{"formula": "Si–N bond cleavage in Si(NH2)3-NHBH2 (a cluster model of SiBN) by H3PO4 in aqueous solution", "case": "extra explicit waters: 3, etchant: 1 M, mechanism: associative", "xc": "LC-ωPBE-D3(BJ)/SMD//B3LYP-D4", "remark": "this method missed its lab check; the change with temperature is unreliable; probably overstates the barrier, as another protonated group would leave first; ωB97M-V's Si-N barriers are far below those from measured etch rates", "log10 of the Eyring rate per bond in s⁻¹ (80 °C, 1 mol/L of etchant)": -1.7, "log10 of the Eyring rate per bond in s⁻¹ (160 °C, 1 mol/L of etchant)": 1.1}
{"formula": "silicon (100) surface, initially bare with p(2×2) buckled dimers, after adsorption of 3.4 × 10¹⁴ HF molecules/cm²", "case": "surface area of 1.18 nm² per cell", "xc": "RPBE//r²SCAN+rVV10", "remark": "r2SCAN+rVV10 missed its lab check on level shifts", "shift of the vacuum level from the unmodified surface (against the potential deep in the slab) [eV]": 0.41}
{"formula": "Si-O bond breaking by H2O, with assistance from H2SO4, in the water-solvated Si(OH)F2-OSiH3 cluster model of SiO2", "case": "extra explicit H2O: 3, etchant: 1 mol/L, preassociated, mechanism: associative", "xc": "LC-ωPBE-D3(BJ)/SMD//B3LYP-D4", "remark": "this method missed its lab check; the change with temperature is unreliable", "log10 of the Eyring rate per bond in s⁻¹ (80 °C, 1 mol/L of preassociated etchant)": 2.9, "log10 of the Eyring rate per bond in s⁻¹ (160 °C, 1 mol/L of preassociated etchant)": 3.0}
{"formula": "methylated a-SiO2 slab modeling SiOCH, bearing 2.8 Si-CH3 groups and 1.4 OH groups per nm²", "case": "reaction O-H* + Ru(cymene)(chd) → O-Ru(chd)(cymene·H)* (Ru(cymene)(chd) = (1,3-cyclohexadiene)(p-cymene)ruthenium) at a full inhibitor layer of (dimethylamino)trimethylsilane (bound by SiMe3(NMe2) + H* → SiC3H9* + C2H7N; 0.7 per nm²), A = 1.45 nm² per cell", "xc": "HSE06-D3(BJ)//r²SCAN+rVV10", "remark": "not checked against measurements; one patch of a glass that a learned potential made; the slab may have a lower form", "reaction energy (from the separated reactants to the adsorbed products) [eV]": 0.62}
{"formula": "polar orthorhombic Hf0.5Zr0.5O2 (space group 29) with cation-site Mg at 3.12% and compensating O vacancies on 1.56% of the O sublattice", "case": "in-plane cell vectors of the polar phase's (001) plane scaled by -1% biaxial strain, own orientation of lowest energy, one special quasi-random Zr16Hf15MgO63 cell", "xc": "r²SCAN+rVV10", "remark": "not checked against measurements", "shortest edge of the pseudocubic cell [Å]": 4.988, "middle edge of the pseudocubic cell [Å]": 5.107, "longest edge of the pseudocubic cell [Å]": 5.189}
{"formula": "In2O3 in the amorphous state", "case": "O atom (bonded to 3 In; 2.52 Å from the defect) at interstitial H (charge -1; as H on metal; nearest metals In at 1.9 Å, In at 2.0 Å, In at 2.8 Å, In at 2.8 Å and In at 3.1 Å)", "xc": "DFT (r2SCAN)", "remark": "such values missed their lab check; a learned potential made the glass; usually not the lowest form at this charge; includes a lasting rearrangement of the glass", "quadrupole coupling C_Q of ¹⁷O [MHz]": 3.98, "field-gradient asymmetry η": 0.28}
{"formula": "adlayer of Cp on N-terminated ε-TaN(10-11)", "case": "in-plane cell area 1.12 nm²", "xc": "optB88-vdW//rev-vdW-DF2", "remark": "not checked against measurements; lies above a mixture of thinner and denser layers in rev-vdW-DF2", "mean formation energy per adsorbate (2.7 per nm², against CH4(g) and H2(g)) [eV]": 3.93}
{"formula": "polar Pca2₁ phase of ZrO2 with 12.5 cat.% Sn", "case": "fully relaxed Zr28Sn4O64 supercell, one special quasi-random structure", "xc": "r²SCAN+rVV10", "mean Born effective charge of Sn [e]": 4.58, "mean Born effective charge of Zr [e]": 5.34, "mean Born effective charge of O [e]": -2.62}